Compound  Symmetry  System  Method  Remark  Result
Hf2Ti2CN3  R3m  Zr substituting for Hf (next to 6 N), 12.5% Zr  PBEsol  -  density of states within about 0.4 eV of the Fermi level 0.337 states/eV per atom
CuAgGa₂Se₄  I4̄, #82  Pd replacing Cu, 1/4 substitution  optB86b-vdW  doubtful: it includes the strain energy of another functional's geometry  substitution energy 0.90 eV